Simulation summary

We ran HSE06 ΔSCF on r²SCAN+rVV10 geometries on an F atom (bonded to Al of the surface; F-surface Al 1.66 Å) of reacted NF3 (split into N (on N) and 3 × F (on Al)) on AlN(10-10) (clean surface) (surface concentration Γ = 1.08 nm⁻²) (remark: not checked against measurements; other products may be lower) and found that its core-level F 1s binding-energy shift (relative to F bonded to N in gaseous NF3) is -6.60 eV.

When the gas-phase ion-pair formation e⁻ + SiHFBrI → SiHFBr⁺ + I⁻ + e⁻ is calculated with B2GP-PLYP-D3(BJ)//ωB97X-D3(BJ) (remark: not checked against measurements), the thermochemical threshold energy at 0 K is 8.15 eV.

We ran transition-state theory on rev-vdW-DF2//r²SCAN+rVV10 on bis(acetylacetonato)dicarbonylruthenium adsorbed on W native oxide, modeled as a-WO3 with 4.1 OH/nm² (1.46 nm² periodic slab, gas held at 10 Pa) (remark: not checked against measurements; one patch of a glass that a learned potential made) and found that its log10 of the equilibrium fractional coverage by the intact molecule, ignoring reactions (250 °C) is -7.0.

When the gas-phase dissociative electron attachment e⁻ + YCl3(NCMe) → YCl2(NCMe)⁻ (rearranged) + Cl (NCMe: acetonitrile) is calculated with PBE0-D3(BJ)//ωB97X-D3(BJ) (remark: not checked against measurements), the thermochemical threshold energy at 0 K is 1.89 eV.

We ran RPBE on chlorine at the Mo(110)//bcc Ta(110) coincidence interphase boundary (one solute atom per 0.63 nm², with Ta strained 1.1% and 1.1% to fit a 9:8 surface-cell match at 19.5° rotation) (remark: not checked against measurements; an idealized interface, with no sites tried inside the Ta; an atom of the conductor has entered the other material) and found that its segregation energy from a substitutional site in bulk Mo (negative if bound) (most stable site) is -1.58 eV.

We ran PBEsol on HSE06 geometries on N at an interstitial site (N_i) in monoclinic zirconium dioxide in P21/c, #14 (charge -2, spin 1/2, about C1 symmetry, nucleus: N with 3 Zr at 2.12 to 2.18 Å and 2 O at 2.20 to 2.42 Å, part of the defect and with the most spin) (remark: this charge is never the stable one) and found that its isotropic ¹⁴N hyperfine coupling a is 15.1 MHz, its axial ¹⁴N hyperfine coupling b (A∥ = a + 2b) is 30.1 MHz, its quadrupole coupling eQVzz/h of ¹⁴N is 4.57 MHz and its net spin on the atom (in its Voronoi cell) is 0.658 electrons.

We ran ωB97M-V/SMD//B3LYP-D4 with 12 explicit outer waters on [Hf(OH)3(H2O)4]⁺(aq) (pentagonal bipyramid, 2S+1 = 1) and found that its mean total intrinsic atomic orbital charge on the outer waters is 0.32 e.

When the Σ39 (752)[-111] symmetric tilt grain boundary in bcc W is calculated with PBEsol + SOC + Landauer transport (remark: the same calculation in r2SCAN missed its lab check), the specific resistance is 1.44 fΩ m², the mean electron reflection probability is 52.7 % and the Landauer conductance per area is 0.3652 ×10¹⁵ S/m².

When the gas-phase DI process e⁻ + GaCl2(OH2) → 2e⁻ + GaCl2⁺ + H2O is calculated with ωB97M-V//ωB97X-D3(BJ) (remark: not checked against measurements), the thermochemical threshold energy at 0 K is 8.72 eV.

We ran HSE06 on a Pd-on-Hf substitution (Pd_Hf) in monoclinic hafnia (μ_tot(q = +1) = 1 μB, μ_tot(q = 0) = 0 μB) (remark: such values missed their lab check) and found that its effective phonon energy (charge +1, along the +1/0 configuration coordinate) is 24 meV, its relaxation energy (charge 0, from the geometry of charge +1) is 1.03 eV, its Huang Rhys factor (charge 0, from the geometry of charge +1) is 31, its effective phonon energy (charge 0, along the +1/0 configuration coordinate) is 27 meV and its emission width at 0 K (electron capture at charge +1) is 0.48 eV.

We ran r²SCAN on V_O + F near the interface of a-SiO2 on a-InGaZnO4 (distance from interface 1 into the amorphous InGaZnO4: 3.3 Å) (remark: one site in one model; includes a wider rearrangement of the stack; not checked against measurements) and found that its binding energy (positive if bound) relative to a free F atom (charge +1 before and after) is 6.13 eV.

We ran r²SCAN with HSE06 band edges on a P-on-Al substitution (P_Al) in corundum (aluminum oxide) and found that its zero phonon line (hole capture at charge 0) is 4.57 eV, its relaxation energy (hole capture at charge 0) is 1.64 eV, its mean phonon energy (hole capture at charge 0) is 82 meV, its lower bound on the Huang Rhys factor (hole capture at charge 0) is 20.1, its classical barrier to nonradiative capture (hole capture at charge 0) is 1.31 eV and its emission width at 300 K (hole capture at charge 0) is 0.90 eV.

When chlorine at the Σ11 (332)[1-10] symmetric tilt boundary of body-centered cubic Mo (Γ = 1/0.93 atoms/nm²) is calculated with r²SCAN (remark: not checked against measurements), the free-surface segregation energy from a substitutional site in bulk Mo (negative if bound) (solute at its most stable site on either fracture surface) is -6.59 eV.

When the etch step (*O)SiF3 + SF4(g) → *OSF3 + SiF4(g) (SF4 breaking the last Si-O back bond; once the site has reacted with 2 HF) on OH-terminated amorphous SiO2 (4.1 OH nm⁻²) (reaction site: Si, initial bonds to F: 1.56, 1.57 and 1.57 Å, to O: 1.60 Å, bond broken: 1.60 Å, cell area: 1.45 nm²) is calculated with rev-vdW-DF2//r²SCAN+rVV10 (remark: r2SCAN+rVV10 missed its lab check on barriers; one patch of a glass that a learned potential made; one site of one small amorphous model; the surface is metastable, as it has a lower form), the activation barrier (from the adsorbed state) is 0.57 eV, the transition-state energy (relative to the separated reactants) is 0.15 eV and the reverse barrier (from an intermediate) is 0.18 eV.

When the gas-phase dissociation SnPhCl3⁻ → SnCl3⁻ + Ph is calculated with ωB97M-V//ωB97X-D3(BJ) (remark: not checked against measurements), the dissociation energy at 0 K is 1.07 eV.

We ran r²SCAN with HSE06 band edges on a Sn-on-Zn substitution (Sn_Zn) in zinc(II) selenide and found that its zero phonon line (electron capture at charge +2) is 1.33 eV, its relaxation energy (electron capture at charge +2) is 0.56 eV, its mean phonon energy (electron capture at charge +2) is 24 meV, its lower bound on the Huang Rhys factor (electron capture at charge +2) is 23.1, its classical barrier to nonradiative capture (electron capture at charge +2) is 0.26 eV and its emission width at 300 K (electron capture at charge +2) is 0.42 eV.